- tetragonal Cu2BaS2 (space group I41/amd, #141): HSE06 computed direct band gap 2.71 eV [measured: Cu2BaS2 (α, Pnma): band gap 2.3 eV]
- orthorhombic IrZrB2 (space group Pnma, #62): r²SCAN shear modulus μ 104 GPa, elastic modulus (E) 274 GPa